Calculated properties

With DD-RSH-CAM, we obtain for TmAgS2 [I41md] (remark: 4f levels left out) a theoretical bandgap difference (lowest direct − fundamental, DD-RSH-CAM) of 1.22 eV.
Calculations on La2Ni3Zn [Fmmm] with r2SCAN yield a bulk modulus B of 82 GPa.